{"formula": "first transition state in the aqueous cleavage of the Si-O bond of Si(OH)3-OGe(OH)3 (a cluster model of SiGe's oxide) by F⁻ with NH4⁺", "case": "3 further explicit waters, etchant at 1 mol/L, its parts already together, associative path; at this point: Si-F forms", "xc": "B3LYP-D4/C-PCM", "Si(central)–O(leaving) bond length [Å]": 1.645, "absolute value of the imaginary frequency [cm⁻¹]": 164, "d(Si–F) of the forming bond [Å]": 2.155, "angle between the forming bond and the leaving-group bond [°]": 85}
{"formula": "intermediate in the aqueous cleavage of the Si-O bond of Si(CH3)(OH)2-OSiH3 (a cluster model of a low-k organosilicate) by acetic acid", "case": "3 further explicit waters, etchant at 1 mol/L, associative path; at this point: adduct", "xc": "B3LYP-D4/C-PCM", "Si(central)–O(leaving) bond length [Å]": 1.944}